First-principles data

Compound  Space group  System  Functional  Result
Sc5AgSe8  #119  -  HSE06  theoretical largest Eg near the Fermi energy 2.069 eV; theoretical energy separation between the highest filled and lowest empty states 2.069 eV
BaCdOS  #186  -  GW (G0W0 from PBEsol)  theoretical bandgap 2.89 eV
ordered In0.5Ga1.5NAs(11-20) surface  #160  t_film = 3.6 Å  LDA  electron affinity χ 3.91 eV
ZrTiCoPd  P4mm  (110) surface, 8.3 Å film  EAM (force field)  surface energy 1.69 J/m²